crystal	method	remark	result
gas-phase reaction [VH4]2 → 2 VH4	r²SCAN-D4//PBE0-D3(BJ)	not checked against measurements; a species has a lower, rearranged form	dissociation enthalpy (T = 298 K) 268.5 kJ mol⁻¹
gas-phase reaction [ZnCl(NEtMe)]2 → 2 ZnCl(NEtMe)	r²SCAN-D4//PBE0-D3(BJ)	not checked against measurements	dissociation enthalpy (T = 298 K) 178.6 kJ mol⁻¹
gas-phase reaction [Zn(NEt2)2]2 → 2 Zn(NEt2)2	r²SCAN-D4//PBE0-D3(BJ)	not checked against measurements	dissociation enthalpy (T = 298 K) 129.6 kJ mol⁻¹
the gas-phase reaction [IrCl(CO)2]2 → 2 IrCl(CO)2	PBE0-D3(BJ)	not checked against measurements	dissociation enthalpy (T = 298 K) 217.9 kJ mol⁻¹; ΔrS(298 K, 1 bar) 201 J/(mol K)